DFT results

## Ta3W2Mo [P2/m]
EAM (force field) results
remark: without LO-TO splitting
top zone-centre optical mode: 234 1/cm

## Hf4TiN5 [I4/m]
DFT (PBEsol) results
remark: without LO-TO splitting
top zone-centre optical mode: 565 1/cm